DFT results

formula, system, theory, remark, result
amorphous-phase InGaZnO4, "O atom (bonded to 1 In, 1 Ga and 1 Zn; 2.69 Å from the defect) at interstitial H (charge +1; as a hydroxyl; nearest metals Ga at 2.6 Å, In at 2.6 Å, Zn at 2.6 Å, Zn at 2.9 Å and Ga at 3.2 Å)", DFT-r2SCAN, "not checked against measurements; a learned potential made the glass; includes a lasting rearrangement of the glass; without the cell's charged background, about 0.2 eV higher per unit of positive charge; with the core hole its sign may differ", initial-state O 1s core-level shift (CLS) from the mean O binding energy in the defect-free film -0.38 eV; initial-state chemical shift of the O 1s XPS binding energy from the same atom's defect-free value -0.17 eV
clean (0001) facet of Ru, "reaction Hf(NMe2)4 → Hf(NMe2)3* + NMe2* (Hf(NMe2)4 = tetrakis(dimethylamido)hafnium) at a full inhibitor layer of 3-hexyne (bound by hexyne → C6H9* + ½ H2; 3.2 per nm²), less one molecule per cell,, 1.57 nm² cell", optB88-vdW//r²SCAN+rVV10, "not checked against measurements; from a constrained structure, not a true saddle", "apparent activation energy relative to the separated reactants 1.42 eV; surface reaction barrier starting from the adsorbed state 2.26 eV; shift of the transition-state energy by the inhibitor, inhibited less uninhibited surface, each at its best site 3.98 eV"
(101) face of alpha-cristobalite SiO2 carrying 4.9 hydroxyls per square nanometre as single silanols, "C atom (in C6H18N3O3Sn; bonded to 2 H, N and O) of the adsorbed product of the step O-Sn(NMe2)3* + O3 → O-Sn(NMe2)2(NMeCH2-OOOH)* (earlier: Sn(NMe2)4 binds at O-H and loses NMe2 as HNMe2), coverage 0.61 per nm²", r²SCAN+rVV10, the product may have lower forms, shortest C–H bond 1.09 Å; maximum C–H bond length 1.10 Å; length of the C–N bond 1.41 Å; length of the C–O bond 1.46 Å; perpendicular height above the outermost heavy atom of the adsorbate-free substrate 2.7 Å
Zr-substituted anatase TiO2 (3 Zr on Ti sites per 8 formula units), "one quasi-random cell, stress-free, space group P2, the ideal anatase cell's axes a ≤ b", DFT-PBEsol, not checked against measurements, cell length a 3.851 Å; lattice parameter b 3.851 Å; lattice constant c 10.030 Å; volume per formula unit 37.18 Å³; largest departure of a unit-cell angle from 90° 0.3 degrees